According to r²SCAN+rVV10, tetragonal Hf0.5Zr0.5O2 (P42/nmc) (lattice-matched to the polar phase's (011) plane under +1% biaxial strain, own minimum-energy orientation, cation disorder from a single Hf16Zr16O64 SQS) has a mean in-plane stress (positive if tensile) of 3.4 GPa.